DFT (r2SCAN) predicts that monoclinic intermetallic CaMg2Cu2 (001) (C2/m, #12) (10.0 Å film) has a mean distance to the nearest neighbour of 2.620 Å, a distance between the film's outermost nuclei of 9.143 Å and a shortest distance between two atoms of 2.419 Å. SevenNet-l3i5 (machine-learned potential) predicts that Fe incorporated on the Co sublattice in tetragonal intermetallic VCoPt2 (P4/mmm, #123) (1 in 8) has a substitution energy of 0.06 eV.